Simulation summary

According to DFT-PBEsol, hexagonal ordered LiSn0.5Si0.5 (P63/mmc, hexagonal) (P = 2 GPa) has a density of electronic states g(E) within roughly 0.2 eV on either side of the Fermi level of 0.366 states/eV per atom. At the DFT-PBEsol level, monoclinic CoRu3GeSi3 (Pm, monoclinic) shows a density of electronic states g(E) within roughly 0.2 eV on either side of the Fermi level of 0.581 states/eV per atom, a spin polarization around the Fermi energy of -0.32 % and a max. atomic spin moment ms of 0.378 Bohr magnetons. According to DFT-PBE, tetragonal LaB2C2 (P4/mbm, tetragonal) ((001) in-plane biaxial strain of +1%) has a density of electronic states g(E) within roughly 0.2 eV on either side of the Fermi level of 0.204 states/eV per atom, an elastic strain energy of 3.955 meV per atom and a mean in-plane stress (negative in compression) of 5.473 GPa. At the PBE+SOC level, Ag2Cl (P-3m1) shows a density of electronic states g(E) within roughly 0.2 eV on either side of the Fermi level of 0.160 states/eV per atom and an average vF of 9.220 10⁵ m/s. At the AM05 level, tetragonal MoSiC2 (P-4m2, tetragonal) ((001) in-plane biaxial strain of +1%) shows a density of electronic states g(E) within roughly 0.2 eV on either side of the Fermi level of 0.660 states/eV per atom, an average vF of 3.962 10⁵ m/s, an elastic strain energy of 2.093 meV per atom and a mean in-plane stress (negative in compression) of 2.816 GPa. According to DFT-PBEsol, W3Ge2Si4 (Cm) (at 2 GPa) has a density of electronic states g(E) within roughly 0.2 eV on either side of the Fermi level of 0.118 states/eV per atom. At the DFT (r2SCAN) level, hexagonal WNbS4 (P-6m2, hexagonal) shows a density of electronic states g(E) within roughly 0.2 eV on either side of the Fermi level of 0.412 states/eV per atom. At the DFT (r2SCAN) level, hexagonal TaNb2N3 (P-6m2, hexagonal) ((0001) in-plane biaxial strain of -1.5%) shows a density of electronic states g(E) within roughly 0.2 eV on either side of the Fermi level of 0.060 states/eV per atom, an elastic strain energy of 12.78 meV per atom and a mean in-plane stress (negative in compression) of -12.56 GPa. According to DFT (LDA), tetragonal La2FeAlO6 (P4/mmm, tetragonal) has a density of electronic states g(E) within roughly 0.2 eV on either side of the Fermi level of 0.363 states/eV per atom, a spin polarization around the Fermi energy of -39.13 % and a max. atomic spin moment ms of 2.865 Bohr magnetons. According to DFT (LDA), a 2D sheet of TaS2 (ε_biax = -1% in plane) has a density of electronic states g(E) within roughly 0.2 eV on either side of the Fermi level of 0.752 states/eV per atom. According to DFT (r2SCAN), orthorhombic SnPbZrNbO6 (Imm2, orthorhombic) (+3% axial strain along [100] at fixed cross-section) has a density of electronic states g(E) within roughly 0.2 eV on either side of the Fermi level of 0.256 states/eV per atom, an elastic strain energy of 6.847 meV per atom and a σ_uniaxial (tensile > 0) of 5.541 GPa. As measured, HfN (Fm-3m) has a shear modulus of 174 GPa (rock salt), a Young's modulus of 420 GPa (ceramic, 298 K, 5% porosity), a C11 of 679 GPa (rock salt) and a C12 of 119 GPa (rock salt). At the WC level, delta-HfN shows a density of electronic states g(E) within roughly 0.2 eV on either side of the Fermi level of 0.305 states/eV per atom, an average vF of 10.87 10⁵ m/s, a VRH shear modulus G of 163.9 GPa, an aggregate Young's modulus Y (VRH) of 411.7 GPa, a C11 of 617.0 GPa and a C12 of 113.7 GPa.